transition-state theory on HSE06-D3(BJ)//r2SCAN+rVV10 with a ωB97M-V cluster correction run on α-cristobalite SiO2(101) with 4.9 single silanols per nm², etch step (*O)3TiF + HCl(g) → (*O)2TiClF···*OH (HCl adding across the Ti-O back bond; Ti in place of the reacting Si atom), 1.63 nm² cell (remark: r2SCAN+rVV10 missed its lab check on barriers) finished: log base 10 of the number of barrier crossings per second per open site from the gas at 25 °C and 1 Torr = -1.5, log base 10 of the number of barrier crossings per second per open site from the gas at 250 °C and 1 Torr = 0.3, log base 10 of the number of barrier crossings per second per open site from the gas at 600 °C and 1 Torr = 1.3, decadic logarithm of the barrier-crossing rate constant in s⁻¹ from the adsorbed state at 25 °C = 0.9, decadic logarithm of the barrier-crossing rate constant in s⁻¹ from the adsorbed state at 250 °C = 5.8, decadic logarithm of the barrier-crossing rate constant in s⁻¹ from the adsorbed state at 600 °C = 8.4